Ca₇CoN₆ [Pbcn] was studied in r2SCAN meta-GGA, where its nearest-neighbour bond length d(Co–N) equals 1.88 angstrom and its nearest-neighbour bond length d(Ca–N) equals 2.32 angstrom.

K₃SiF₇ [P4/mbm] was studied in r2SCAN meta-GGA, where its nearest-neighbour bond length d(Si–F) equals 1.69 angstrom and its nearest-neighbour bond length d(K–F) equals 2.64 angstrom.

Within r2SCAN+rVV10, KCuCl4 [P21/c] is found to have a nearest-neighbour bond length d(Cu–Cl) of 2.15 angstrom and a nearest-neighbour bond length d(K–Cl) of 3.19 angstrom.

Li₃Ho₃ZrS₈ [R3̄m] was studied in r2SCAN meta-GGA, where its nearest-neighbour bond length d(Zr–S) equals 2.58 angstrom, its nearest-neighbour bond length d(Ho–S) equals 2.70 angstrom and its nearest-neighbour bond length d(Li–S) equals 2.70 angstrom.

Within r2SCAN meta-GGA, LuCdSn [I4/mmm] is found to have a nearest-neighbour bond length d(Lu–Sn) of 3.02 angstrom and a closest Cd–Cd contact distance of 3.05 angstrom.

Within r2SCAN meta-GGA, Sr₁₂Au₆In [Im3̄] is found to have a closest Au–Au contact distance of 2.83 angstrom, a nearest-neighbour bond length d(Sr–Au) of 3.09 angstrom and a nearest-neighbour bond length d(Sr–In) of 3.91 angstrom.

Cs₂KAu₃Bi₂ [R3̄m] was studied in r2SCAN+rVV10, where its nearest-neighbour bond length d(Au–Bi) equals 2.75 angstrom, its closest Cs–Cs contact distance equals 3.62 angstrom and its nearest-neighbour bond length d(K–Au) equals 4.21 angstrom.

Within r2SCAN meta-GGA, TiNb₂Ga [P4/mmm] is found to have a closest Nb–Nb contact distance of 2.75 angstrom and a nearest-neighbour bond length d(Ti–Ga) of 2.75 angstrom.

Cu₂Ge [P6̄2m] was studied in r2SCAN meta-GGA, where its nearest-neighbour bond length d(Cu–Ge) equals 2.45 angstrom.

Ta₁₄Pt [P4₂/mnm] was studied in r2SCAN meta-GGA, where its closest Ta–Ta contact distance equals 2.62 angstrom and its nearest-neighbour bond length d(Ta–Pt) equals 2.70 angstrom.

Pd3VS4 [P-43m] was studied in r2SCAN meta-GGA, where its nearest-neighbour bond length d(V–S) equals 2.21 angstrom and its nearest-neighbour bond length d(Pd–S) equals 2.38 angstrom.

Sr₂Pt₂Ga₃Sn [Cm] was studied in r2SCAN meta-GGA, where its nearest-neighbour bond length d(Pt–Ga) equals 2.58 angstrom, its nearest-neighbour bond length d(Pt–Sn) equals 2.72 angstrom and its nearest-neighbour bond length d(Sr–Pt) equals 3.11 angstrom.

Y₃Rh₄Ge₄ [Immm] was studied in r2SCAN meta-GGA, where its nearest-neighbour bond length d(Rh–Ge) equals 2.42 angstrom and its nearest-neighbour bond length d(Y–Ge) equals 3.09 angstrom.

Within r2SCAN+rVV10, Ba₂PdBi₆ [P3̄m1] is found to have a nearest-neighbour bond length d(Pd–Bi) of 2.85 angstrom and a nearest-neighbour bond length d(Ba–Bi) of 3.65 angstrom.

Within r2SCAN meta-GGA, LaGaV₂O₈ [P3̄m1] is found to have a nearest-neighbour bond length d(V–O) of 1.65 angstrom, a nearest-neighbour bond length d(Ga–O) of 1.95 angstrom and a nearest-neighbour bond length d(La–O) of 2.52 angstrom.

Within r2SCAN meta-GGA, Ca₃Pt₇B₂ [R3̄m] is found to have a nearest-neighbour bond length d(Pt–B) of 2.16 angstrom, a closest Pt–Pt contact distance of 2.73 angstrom and a nearest-neighbour bond length d(Ca–Pt) of 3.13 angstrom.

BaLa3Ni2O8 [Amm2] was studied in r2SCAN+U, where its nearest-neighbour bond length d(Ni–O) equals 1.89 angstrom, its nearest-neighbour bond length d(La–O) equals 2.33 angstrom and its nearest-neighbour bond length d(Ba–O) equals 2.55 angstrom.

Within r2SCAN+rVV10, Rb₃LaHo₂Se₆ [C2/m] is found to have a nearest-neighbour bond length d(Ho–Se) of 2.88 angstrom, a nearest-neighbour bond length d(La–Se) of 3.00 angstrom and a nearest-neighbour bond length d(Rb–Se) of 3.35 angstrom.

YGa2Al2 [I4/mmm] was studied in r2SCAN meta-GGA, where its closest Ga–Ga contact distance equals 2.43 angstrom, its nearest-neighbour bond length d(Ga–Al) equals 2.58 angstrom and its nearest-neighbour bond length d(Y–Ga) equals 3.16 angstrom.

Sr₂Ni₃P₃ [Immm] was studied in r2SCAN meta-GGA, where its nearest-neighbour bond length d(Ni–P) equals 2.22 angstrom, its nearest-neighbour bond length d(Sr–P) equals 3.03 angstrom and its nearest-neighbour bond length d(Sr–Ni) equals 3.07 angstrom.

Within r2SCAN+rVV10, Li₂Ba₂CeSe₅ [C2/m] is found to have a nearest-neighbour bond length d(Li–Se) of 2.44 angstrom, a nearest-neighbour bond length d(Ce–Se) of 2.80 angstrom and a nearest-neighbour bond length d(Ba–Se) of 3.21 angstrom.

Ca₂Cd₂Sb₃ [C2/m] was studied in r2SCAN+rVV10, where its nearest-neighbour bond length d(Cd–Sb) equals 2.84 angstrom, its closest Sb–Sb contact distance equals 2.85 angstrom and its nearest-neighbour bond length d(Ca–Sb) equals 3.16 angstrom.

YRuIrGe₂ [I4̄m2] was studied in r2SCAN meta-GGA, where its nearest-neighbour bond length d(Ir–Ge) equals 2.43 angstrom, its nearest-neighbour bond length d(Ru–Ge) equals 2.43 angstrom and its nearest-neighbour bond length d(Y–Ge) equals 3.22 angstrom.

Within r2SCAN+rVV10, Fr₂H₂Po [C2/c] is found to have a closest H–H contact distance of 0.75 angstrom, a nearest-neighbour bond length d(Fr–H) of 3.73 angstrom and a nearest-neighbour bond length d(Fr–Po) of 3.93 angstrom.

Within r2SCAN+rVV10, C₁₁H₁₈O₃S₂ [C2] is found to have a nearest-neighbour bond length d(C–H) of 1.09 angstrom, a nearest-neighbour bond length d(C–O) of 1.21 angstrom, a closest C–C contact distance of 1.52 angstrom and a nearest-neighbour bond length d(C–S) of 1.81 angstrom.

Within r2SCAN meta-GGA, ZnSbF₅ [P2₁/c] is found to have a nearest-neighbour bond length d(Zn–F) of 1.97 angstrom and a nearest-neighbour bond length d(Sb–F) of 2.00 angstrom.

Within r2SCAN meta-GGA, ZnIn₄Sn [P2₁/c] is found to have a closest Zn–Zn contact distance of 2.61 angstrom, a nearest-neighbour bond length d(Zn–In) of 2.83 angstrom, a closest In–In contact distance of 2.99 angstrom and a nearest-neighbour bond length d(In–Sn) of 2.99 angstrom.

Within r2SCAN meta-GGA, Ba4CaB3N6 [Im-3m] is found to have a nearest-neighbour bond length d(B–N) of 1.36 angstrom, a nearest-neighbour bond length d(Ca–N) of 2.59 angstrom and a nearest-neighbour bond length d(Ba–N) of 2.86 angstrom.

Y₃Mg₃IrPdCu [P6̄] was studied in r2SCAN meta-GGA, where its nearest-neighbour bond length d(Mg–Cu) equals 2.69 angstrom, its nearest-neighbour bond length d(Mg–Ir) equals 2.87 angstrom, its nearest-neighbour bond length d(Mg–Pd) equals 2.87 angstrom and its nearest-neighbour bond length d(Y–Ir) equals 2.92 angstrom.

Within r2SCAN meta-GGA, CaPdZnSi₂ [I4̄m2] is found to have a closest Si–Si contact distance of 2.34 angstrom, a nearest-neighbour bond length d(Pd–Si) of 2.48 angstrom, a nearest-neighbour bond length d(Zn–Si) of 2.48 angstrom and a nearest-neighbour bond length d(Ca–Si) of 3.13 angstrom.

Ba₃CaLa₂Cu₆O₁₃ [Cm] was studied in r2SCAN meta-GGA, where its nearest-neighbour bond length d(Cu–O) equals 1.80 angstrom, its nearest-neighbour bond length d(Ca–O) equals 2.42 angstrom, its nearest-neighbour bond length d(La–O) equals 2.43 angstrom and its nearest-neighbour bond length d(Ba–O) equals 2.76 angstrom.

Within r2SCAN meta-GGA, Rb₂HgAcF₈ [P1̄] is found to have a nearest-neighbour bond length d(Hg–F) of 2.05 angstrom, a nearest-neighbour bond length d(Ac–F) of 2.42 angstrom and a nearest-neighbour bond length d(Rb–F) of 2.73 angstrom.